Crystal, Case, Theory, Remark, Result
Zr2Al2O7 (amorphous), "reaction Al-O + H2O → Al-OH + H-O of one molecule with one Al-O bond, at one 1.81 Å bond picked for a low transition state, with the attacked Al bonded to 5 O, and the leaving O to 1 Al and 2 Zr at angles of 101° and 125° to the bond, in the product", r2SCAN+rVV10, a learned potential made the glass; other bonds change too; the attacked bond doesn't fully break, separation between the Al under attack and the departing O 1.94 angstrom; distance of the molecule's oxygen atom from the attacked aluminum atom 1.93 angstrom; internuclear distance r from the transferred H to the O of the attacking molecule 1.90 angstrom; distance between the leaving O and the transferred H 0.98 angstrom
Al2O3 (amorphous), "reaction Al-O + H2 → Al-H + H-O of one molecule with one Al-O bond, at the saddle point of the reaction at a single typical 1.79 Å bond, target Al 5-fold coordinated by O, leaving O 3-fold by Al at 121° and 129° to the bond", r2SCAN+rVV10, a learned potential made the glass; the attacked bond doesn't fully break; a higher saddle may lie on the way, separation between the Al under attack and the departing O 2.00 angstrom; Al–H distance (attacked atom to the molecule's attacking atom) 1.67 angstrom; H–H separation between the attacking and transferring atoms of the molecule 1.81 angstrom; distance between the leaving O and the transferred H 1.00 angstrom
HfAl2O5 (amorphous), "reaction Al-O + NH3 → Al-NH2 + H-O of one molecule with one Al-O bond, reactant geometry, molecule beside one Al–O bond (1.8 Å) picked for low saddle-point energy, attacked Al bound to 4 O, leaving O shared by 3 Al, angles of 120° and 131° with this bond", r2SCAN+rVV10, a learned potential made the glass; other bonds change too, separation between the Al under attack and the departing O 3.23 angstrom; distance of the molecule's nitrogen atom from the attacked aluminum atom 2.97 angstrom; internuclear distance r from the transferred H to the N of the attacking molecule 1.02 angstrom; distance between the leaving O and the transferred H 3.33 angstrom
Al2SiO5 (amorphous), "reaction Al-O + H2O → Al-OH + H-O of one molecule with one Al-O bond, at one 1.7 Å bond picked for a low transition state and for a low product, with the attacked Al bonded to 4 O, and the leaving O to 2 Al at an angle of 126° to the bond, with the molecule beside it, before it reacts", r2SCAN+rVV10, a learned potential made the glass; other bonds change too, separation between the Al under attack and the departing O 1.73 angstrom; distance of the molecule's oxygen atom from the attacked aluminum atom 2.89 angstrom; internuclear distance r from the transferred H to the O of the attacking molecule 1.03 angstrom; distance between the leaving O and the transferred H 1.55 angstrom
Al3O3N (amorphous), "reaction Al-O + H2O → Al-OH + H-O of one molecule with one Al-O bond, at one 1.85 Å bond picked for a low transition state, with the attacked Al bonded to 4 O and 1 N, and the leaving O to 3 Al at angles of 132° and 139° to the bond, in the product", r2SCAN+rVV10, a learned potential made the glass; other bonds change too, separation between the Al under attack and the departing O 2.43 angstrom; distance of the molecule's oxygen atom from the attacked aluminum atom 2.01 angstrom; internuclear distance r from the transferred H to the O of the attacking molecule 3.25 angstrom; distance between the leaving O and the transferred H 0.99 angstrom